Simulation summary

HfZr2Ir2Cu (C2/m) was studied in PBEsol (remark: doubtful: it relaxed to a cell whose proportions differ from the given one's by over 8%), where its E_form equals -0.64 eV per atom.